Calculated properties

r²SCAN run on NaLaMgWO6 (C2/m) finished: ΔHf = -2.91 eV/atom
r2SCANh run on LuAg40Sb7S32 (Cm, No. 8) finished: ΔHf = -0.25 eV/atom
HSE06+D3 run on Sb4Te3Se3 (Cm) finished: ΔHf = -0.20 eV/atom
r²SCAN run on Y4RhGa3 (Pmm2, No. 25) finished: ΔHf = -0.75 eV/atom